{"compound": "orthorhombic InZr₅", "space_group": "Cmmm", "system": "(100)-oriented surface, thickness t = 8.8 Å", "method": "MACE-MPA-0 (machine-learned potential)", "surface formation energy [J m⁻²]": 1.45}